Calculated properties

At the a collision-limit estimate on ωB97M-V//PBE0-D3(BJ) level, the gas-phase reaction Pb(OMe)4 → Pb(OMe)3 + OMe (remark: not checked against measurements) shows a log10 of an upper bound on the high-pressure rate constant in s⁻¹ at 200 °C of 0.2, a log10 of an upper bound on the high-pressure rate constant in s⁻¹ at 300 °C of 3.5 and a log10 of an upper bound on the high-pressure rate constant in s⁻¹ at 400 °C of 5.8.

At the a collision-limit estimate on PBE0-D3(BJ) level, the gas-phase reaction Ge(iPr)4 → Ge(iPr)3 + iPr (remark: not checked against measurements) shows a log10 of an upper bound on the high-pressure rate constant in s⁻¹ at 200 °C of -9.6, a log10 of an upper bound on the high-pressure rate constant in s⁻¹ at 300 °C of -4.2 and a log10 of an upper bound on the high-pressure rate constant in s⁻¹ at 400 °C of -0.4.

At the a collision-limit estimate on ωB97M-V//PBE0-D3(BJ) level, the gas-phase reaction RhCp(CO)(N2) → RhCp(N2) + CO (remark: not checked against measurements) shows a log10 of an upper bound on the high-pressure rate constant in s⁻¹ at 200 °C of -3.0, a log10 of an upper bound on the high-pressure rate constant in s⁻¹ at 300 °C of 0.8 and a log10 of an upper bound on the high-pressure rate constant in s⁻¹ at 400 °C of 3.4.

According to a collision-limit estimate on ωB97M-V//PBE0-D3(BJ), the gas-phase reaction SeH(hmds) → SeH + hmds (hmds: bis(trimethylsilyl)amido) (remark: not checked against measurements) has a log10 of an upper bound on the high-pressure rate constant in s⁻¹ at 200 °C of -8.8, a log10 of an upper bound on the high-pressure rate constant in s⁻¹ at 300 °C of -4.1 and a log10 of an upper bound on the high-pressure rate constant in s⁻¹ at 400 °C of -0.7.

At the a collision-limit estimate on CCSD(T)//PBE0-D3(BJ) level, the gas-phase reaction ZnCl(OiPr) → Zn(OiPr) + Cl (remark: not checked against measurements) shows a log10 of an upper bound on the high-pressure rate constant in s⁻¹ at 200 °C of -31.7, a log10 of an upper bound on the high-pressure rate constant in s⁻¹ at 300 °C of -23.2 and a log10 of an upper bound on the high-pressure rate constant in s⁻¹ at 400 °C of -17.3.

At the a collision-limit estimate on r2SCAN-D4//PBE0-D3(BJ) level, the gas-phase reaction Ti(NMe2)3(OEt) → Ti(NMe2)2(OEt) + NMe2 (remark: not checked against measurements) shows a log10 of an upper bound on the high-pressure rate constant in s⁻¹ at 200 °C of -14.8, a log10 of an upper bound on the high-pressure rate constant in s⁻¹ at 300 °C of -8.7 and a log10 of an upper bound on the high-pressure rate constant in s⁻¹ at 400 °C of -4.4.

At the a collision-limit estimate on r2SCAN-D4//PBE0-D3(BJ) level, the gas-phase reaction Zr(NMe2)4(NHMe2) → Zr(NMe2)4 + HNMe2 (remark: not checked against measurements; at the collision or kT/h limit) shows a log10 of an upper bound on the high-pressure rate constant in s⁻¹ at 200 °C of 13.0.

At the a collision-limit estimate on ωB97M-V//PBE0-D3(BJ) level, the gas-phase reaction SrMe2 → SrMe + Me (remark: not checked against measurements) shows a log10 of an upper bound on the high-pressure rate constant in s⁻¹ at 200 °C of -6.3, a log10 of an upper bound on the high-pressure rate constant in s⁻¹ at 300 °C of -2.4 and a log10 of an upper bound on the high-pressure rate constant in s⁻¹ at 400 °C of 0.4.

At the a collision-limit estimate on r2SCAN-D4//PBE0-D3(BJ) level, the gas-phase reaction La(OtBu)3 → La(OtBu)2 + OtBu (remark: not checked against measurements) shows a log10 of an upper bound on the high-pressure rate constant in s⁻¹ at 200 °C of -28.0, a log10 of an upper bound on the high-pressure rate constant in s⁻¹ at 300 °C of -19.6 and a log10 of an upper bound on the high-pressure rate constant in s⁻¹ at 400 °C of -13.7.

According to a collision-limit estimate on CCSD(T)//PBE0-D3(BJ), the gas-phase reaction WCl3(OH)3 → WCl3(OH)2 + OH (remark: not checked against measurements) has a log10 of an upper bound on the high-pressure rate constant in s⁻¹ at 200 °C of -13.9, a log10 of an upper bound on the high-pressure rate constant in s⁻¹ at 300 °C of -8.2 and a log10 of an upper bound on the high-pressure rate constant in s⁻¹ at 400 °C of -4.3.

According to a collision-limit estimate on CCSD(T)//PBE0-D3(BJ), the gas-phase reaction WF4Cl2 → WF3Cl2 + F (remark: not checked against measurements) has a log10 of an upper bound on the high-pressure rate constant in s⁻¹ at 200 °C of -27.9, a log10 of an upper bound on the high-pressure rate constant in s⁻¹ at 300 °C of -19.8 and a log10 of an upper bound on the high-pressure rate constant in s⁻¹ at 400 °C of -14.1.

According to a collision-limit estimate on ωB97M(2)//PBE0-D3(BJ), the gas-phase reaction YCl2(NHtBu) → YCl2 + NHtBu (remark: not checked against measurements) has a log10 of an upper bound on the high-pressure rate constant in s⁻¹ at 200 °C of -24.3, a log10 of an upper bound on the high-pressure rate constant in s⁻¹ at 300 °C of -16.6 and a log10 of an upper bound on the high-pressure rate constant in s⁻¹ at 400 °C of -11.2.

According to a collision-limit estimate on CCSD(T)//PBE0-D3(BJ), the gas-phase reaction SiCl4 → SiCl3 + Cl (remark: not checked against measurements) has a log10 of an upper bound on the high-pressure rate constant in s⁻¹ at 200 °C of -32.0, a log10 of an upper bound on the high-pressure rate constant in s⁻¹ at 300 °C of -23.3 and a log10 of an upper bound on the high-pressure rate constant in s⁻¹ at 400 °C of -17.2.

According to a collision-limit estimate on ωB97M-V//PBE0-D3(BJ), the gas-phase reaction ZrCp2F2 → ZrCp2F + F (remark: not checked against measurements) has a log10 of an upper bound on the high-pressure rate constant in s⁻¹ at 200 °C of -45.8, a log10 of an upper bound on the high-pressure rate constant in s⁻¹ at 300 °C of -34.7 and a log10 of an upper bound on the high-pressure rate constant in s⁻¹ at 400 °C of -26.9.

At the a collision-limit estimate on ωB97M(2)//PBE0-D3(BJ) level, the gas-phase reaction AuCl(thf) → AuCl + THF (thf: tetrahydrofuran) (remark: not checked against measurements) shows a log10 of an upper bound on the high-pressure rate constant in s⁻¹ at 200 °C of 1.7, a log10 of an upper bound on the high-pressure rate constant in s⁻¹ at 300 °C of 4.5 and a log10 of an upper bound on the high-pressure rate constant in s⁻¹ at 400 °C of 6.5.

According to a collision-limit estimate on CCSD(T)//PBE0-D3(BJ), the gas-phase reaction SeH(iBu) → SeH + iBu (remark: not checked against measurements) has a log10 of an upper bound on the high-pressure rate constant in s⁻¹ at 200 °C of -11.2, a log10 of an upper bound on the high-pressure rate constant in s⁻¹ at 300 °C of -6.1 and a log10 of an upper bound on the high-pressure rate constant in s⁻¹ at 400 °C of -2.5.

At the a collision-limit estimate on ωB97M-V//PBE0-D3(BJ) level, the gas-phase reaction Ga(SiCl3)Cl2 → GaCl2 + SiCl3 (remark: not checked against measurements) shows a log10 of an upper bound on the high-pressure rate constant in s⁻¹ at 200 °C of -11.8, a log10 of an upper bound on the high-pressure rate constant in s⁻¹ at 300 °C of -6.4 and a log10 of an upper bound on the high-pressure rate constant in s⁻¹ at 400 °C of -2.7.

At the a collision-limit estimate on ωB97M(2)//PBE0-D3(BJ) level, the gas-phase reaction PtCpMe3 → PtCpMe2 + Me (remark: not checked against measurements) shows a log10 of an upper bound on the high-pressure rate constant in s⁻¹ at 200 °C of -6.7, a log10 of an upper bound on the high-pressure rate constant in s⁻¹ at 300 °C of -2.3 and a log10 of an upper bound on the high-pressure rate constant in s⁻¹ at 400 °C of 0.8.

At the a collision-limit estimate on ωB97M-V//PBE0-D3(BJ) level, the gas-phase reaction Rh(hfac)(cod) → Rh(hfac) + cod (cod: 1,5-cyclooctadiene, hfac: hexafluoroacetylacetonato) (remark: not checked against measurements; the functionals disagree widely; a ground state's spin is unsure) shows a log10 of an upper bound on the high-pressure rate constant in s⁻¹ at 200 °C of -17.0, a log10 of an upper bound on the high-pressure rate constant in s⁻¹ at 300 °C of -10.2 and a log10 of an upper bound on the high-pressure rate constant in s⁻¹ at 400 °C of -5.5.

At the a collision-limit estimate on ωB97M(2)//PBE0-D3(BJ) level, the gas-phase reaction Zr(NMe2)(OiPr)3 → Zr(NMe2)(OiPr)2 + OiPr (remark: not checked against measurements) shows a log10 of an upper bound on the high-pressure rate constant in s⁻¹ at 200 °C of -33.0, a log10 of an upper bound on the high-pressure rate constant in s⁻¹ at 300 °C of -23.6 and a log10 of an upper bound on the high-pressure rate constant in s⁻¹ at 400 °C of -17.1.

At the a collision-limit estimate on PBE0-D3(BJ) level, the gas-phase reaction Zr(SiCl3)Cl3 → ZrCl3 + SiCl3 (remark: not checked against measurements) shows a log10 of an upper bound on the high-pressure rate constant in s⁻¹ at 200 °C of -6.5, a log10 of an upper bound on the high-pressure rate constant in s⁻¹ at 300 °C of -1.9 and a log10 of an upper bound on the high-pressure rate constant in s⁻¹ at 400 °C of 1.3.

At the a collision-limit estimate on ωB97M-V//PBE0-D3(BJ) level, the gas-phase reaction Ta(NtBu)(NMe2)3 → Ta(NtBu)(NMe2)2 + NMe2 (remark: not checked against measurements) shows a log10 of an upper bound on the high-pressure rate constant in s⁻¹ at 200 °C of -21.1, a log10 of an upper bound on the high-pressure rate constant in s⁻¹ at 300 °C of -13.8 and a log10 of an upper bound on the high-pressure rate constant in s⁻¹ at 400 °C of -8.7.

At the a collision-limit estimate on ωB97M-V//PBE0-D3(BJ) level, the gas-phase reaction [YCl3]2 → 2 YCl3 (remark: not checked against measurements) shows a log10 of an upper bound on the high-pressure rate constant in s⁻¹ at 200 °C of -4.7, a log10 of an upper bound on the high-pressure rate constant in s⁻¹ at 300 °C of -0.6 and a log10 of an upper bound on the high-pressure rate constant in s⁻¹ at 400 °C of 2.2.

According to a collision-limit estimate on r2SCAN-D4//PBE0-D3(BJ), the gas-phase reaction Zn(SiH3)2 → Zn(SiH3) + SiH3 (remark: not checked against measurements) has a log10 of an upper bound on the high-pressure rate constant in s⁻¹ at 200 °C of -10.4, a log10 of an upper bound on the high-pressure rate constant in s⁻¹ at 300 °C of -5.3 and a log10 of an upper bound on the high-pressure rate constant in s⁻¹ at 400 °C of -1.8.